- CdHg₂Se₂Te [Imm2, #44]: GGA-PBEsol density of states N(E) averaged over approximately EF ± 0.2 eV 0.476 states/eV per atom
- CNNbZr [R3m, #160], at a pressure of 5 GPa: GGA-PBE density of states N(E) averaged over approximately EF ± 0.2 eV 0.331 states/eV per atom, ⟨vF⟩ 6.634 10⁵ m/s
- ordered TiVSi₁.₅Ge₀.₅ [Pm, #6], +2.4% [100] uniaxial strain: PW91 density of states N(E) averaged over approximately EF ± 0.2 eV 0.699 states/eV per atom
- CMoNTi [P3m1, #156], +0.5% [0001] uniaxial strain: DFT-LDA density of states N(E) averaged over approximately EF ± 0.2 eV 0.889 states/eV per atom, ⟨vF⟩ 2.590 10⁵ m/s
- IrNi₃ [R3̄m, #166]: GGA-PBE density of states N(E) averaged over approximately EF ± 0.2 eV 1.783 states/eV per atom, ⟨vF⟩ 2.312 10⁵ m/s, spin polarisation near the Fermi level -41.69 %, maximum atom-resolved spin moment 0.671 Bohr magnetons
- Al₅In [C2/m, #12], +3% [001] uniaxial strain: GGA-PBE density of states N(E) averaged over approximately EF ± 0.2 eV 0.417 states/eV per atom, elastic strain energy 1.311 meV per atom, uniaxial stress (+ tensile, − compressive) 0.355 GPa
- CoNiPdPt [Pm, #6], ε_biax = +1% in the (001) plane, all other strains zero: GGA-PBE density of states N(E) averaged over approximately EF ± 0.2 eV 1.258 states/eV per atom, spin polarisation near the Fermi level -68.79 %, maximum atom-resolved spin moment 1.937 Bohr magnetons
- Ge₂MgSe₅Sn [P3m1, #156]: WC (remark: doubtful) density of states N(E) averaged over approximately EF ± 0.2 eV 0.210 states/eV per atom
- CNbSiTi [R3m, #160]: GGA-PBEsol density of states N(E) averaged over approximately EF ± 0.2 eV 0.614 states/eV per atom, ⟨vF⟩ 4.066 10⁵ m/s
- Sn4S5Te2Se, sheet, -0.5% biaxial strain in its plane: GGA-PBE density of states N(E) averaged over approximately EF ± 0.2 eV 0.169 states/eV per atom, elastic strain energy 0.673 meV per atom, average in-plane stress σ2D (+ tensile, − compressive) -0.363 N/m
- AsBaMnP [I4/mmm, #139], (110) plane strained biaxially by +1.6%: GGA-PBEsol (remark: doubtful) density of states N(E) averaged over approximately EF ± 0.2 eV 0.396 states/eV per atom, elastic strain energy 4.763 meV per atom
- ordered MnSe₀.₅Te₀.₅ [P6̄m2, #187], (112̄0) plane strained biaxially by +0.5%: DFT-LDA (remark: doubtful) density of states N(E) averaged over approximately EF ± 0.2 eV 0.144 states/eV per atom
- BiTiO3 [Pm-3m], at 2 GPa: GGA-PBE density of states N(E) averaged over approximately EF ± 0.2 eV 0.475 states/eV per atom
- C₅Nb₂V₂W [R3̄m, #166], ε_biax = +2% in the (0001) plane, all other strains zero: GGA-PBE density of states N(E) averaged over approximately EF ± 0.2 eV 0.532 states/eV per atom
- CoO₄V [Cmmm, #65]: GGA-PBE density of states N(E) averaged over approximately EF ± 0.2 eV 0.496 states/eV per atom
- CrMoN₂ [P3̄m1, #164]: GGA-PBEsol density of states N(E) averaged over approximately EF ± 0.2 eV 0.650 states/eV per atom, ⟨vF⟩ 4.524 10⁵ m/s